1. Sr₃Ag₉S₈(0001) surface (R3m): DFT-r2SCAN HCOO adsorption energy (r2SCAN) 0.18 eV
2. CsAg2Te2 (P4/nmm): DFT-r2SCAN HCOO adsorption energy (r2SCAN) -1.02 eV